DFT results

## Bi6TeO12 (space group R-3), P substituting for O (next to 1 Te), 1 in 24
DFT (PBEsol) results
remark: doubtful
calculated largest E_g near the Fermi energy: 1.116 eV

## PtCo5Al6 (space group Cmmm)
GAM results
mean density of states in a window of roughly ±0.4 eV centred on E_F: 0.488 states/eV per atom
spin polarisation near the Fermi level: 23.86 %
maximum local spin moment: 0.476 Bohr magnetons

## Cu₄Ni₂Y, (101)-oriented slab, about 8 Å thick (on the ordered crystal's own axes)
DFT (PBEsol) results
mean density of states in a window of roughly ±0.2 eV centred on E_F: 0.656 states/eV per atom

## orthorhombic In₂S₄Sc (space group Imma), Ga_In defect (4-fold site), 1 in 8
DFT (PBEsol) results
substitution energy: -0.09 eV